Calculated properties

Compound & System & Method & Remark & Quadrupole coupling C_Q of ¹¹⁵In [MHz] & Field-gradient asymmetry η \\
\hline
amorphous InGaZnO4 quenched at 270 K/ps & In atom (bonded to 5 O; 3.48 Å from the defect) at interstitial H (charge -1; as a hydroxyl; nearest metals Ga at 2.5 Å, In at 2.7 Å, Zn at 3.0 Å, In at 3.4 Å and In at 3.5 Å) & DFT (r2SCAN) & such values missed their lab check, which had only other elements; a learned potential made the glass; it may ionize in a larger cell; metals trap two of the electrons, and in HSE06 such forms are almost never as stable as charge +1 & 299 & 0.42 \\